Computed values

transition-state theory on r²SCAN+rVV10 predicts that the ligand transfer F* + HCl → Cl* + HF, which hands Cl to a top Hf atom (originally bonded to 5 F and 1 O) on a-HfO2 with 6.7 F/nm² (surface unit cell of 1.19 nm²) (remark: this method missed its lab check on barriers; a lower path may exist; one patch of a glass that a learned potential made; the barrier may be largely the molecule's release from another site; the products lie above the transition state; the surface is metastable, as it has a lower form) has a log10 of the rate of crossing the barrier in s⁻¹ (from the gas at 1 Torr, per free site, 150 °C) of 3.0, a log10 of the rate of crossing the barrier in s⁻¹ (from the gas at 1 Torr, per free site, 250 °C) of 2.9 and a log10 of the rate of crossing the barrier in s⁻¹ (from the gas at 1 Torr, per free site, 350 °C) of 2.8. PBEsol + Landauer transport gives the (33-61) twin grain boundary in WC-structured TaN (remark: the same calculation in r2SCAN missed its lab check on pure metals' clean boundaries; sensitive to the cell, as the crystal has few channels) a specific resistance of 74.3 fΩ m², a mean electron reflection probability of 77.0 % and a Landauer conductance per area of 0.01037 ×10¹⁵ S/m². DFT (PBEsol) predicts that wurtzite GaN with Sr on 4.17% of the cation sites and Si on 4.17% of the cation sites (stress-free, one quasi-random Ga44Sr2Si2N48 cell) (remark: not checked against measurements) has an electromechanical coupling kt² of 1.5 %. r²SCAN ΔSCF on HSE06 geometries predicts that an O atom (bonded to 1 Si at 1.64 Å and 2 Ga at 1.94 to 2.10 Å; 0.6 Å into the amorphous SiO2 from the interface at the Ga face (0001) of GaN) in a stack of SiO2/GaN stack with interfaces on the polar GaN faces (remark: atoms' shifts narrowly missed their lab check; one small model of the interface) has a core-level O 1s binding-energy shift (relative to the mean line inside the amorphous SiO2) of -0.75 eV.